First-principles data

## wurtzite gallium nitride (P6_3mc), Ir at an interstitial site (Ir_i), charge 0, spin 1/2, about Cs symmetry, nucleus: N with 3 Ga at 1.88 to 2.02 Å and 1 Ir at 1.99 Å, 1.99 Å from the atom with the most spin, mean of 2 alike
DFT-HSE06 results
principal ¹⁴N hyperfine value (smallest in size): -1.83 MHz
principal ¹⁴N hyperfine value (middle in size): -2.15 MHz
principal ¹⁴N hyperfine value (largest in size): 27.7 MHz
core-polarization part of the isotropic ¹⁴N hyperfine coupling: -9.70 MHz

## hexagonal boron nitride, vacancy-O pair (v_B–O_N), at the measured lattice, charge 0, spin 1, about C2v symmetry, nucleus: N with 3 B at 1.44 to 1.45 Å, 2.37 Å from the atom with the most spin, mean of 2 alike
DFT-HSE06 results
principal ¹⁴N hyperfine value (smallest in size): 5.46 MHz
principal ¹⁴N hyperfine value (middle in size): 5.46 MHz
principal ¹⁴N hyperfine value (largest in size): 9.70 MHz
core-polarization part of the isotropic ¹⁴N hyperfine coupling: -1.17 MHz